DFT results

## zinc iron rhodium oxide ZnFeRhO$_{4}$ in Imma
HSE06 results
volume per atom: 10.8 Å3/atom

## bismuth nickel vanadium oxide Bi$_{16}$Ni$_{7}$VO$_{48}$ in C2/m
r2SCAN+U results
ρ: 8.30 g/cc
energy relative to competing phases: 36 meV atom⁻¹
density of states at the Fermi level: 0.05 per eV per atom

## Mg(ClO$_{4}$)$_{2}$ in P2$_{1}$/c
HSE06 results
theoretical smallest valence-to-conduction band separation at the same k-point: 8.01 eV

## Hf2GaSbP2 in P-4m2
r2SCAN+rVV10 results
ρ: 9.00 g/cc
cohesion energy: 5.12 eV per atom
density of states at the Fermi level: 0.356 per eV per atom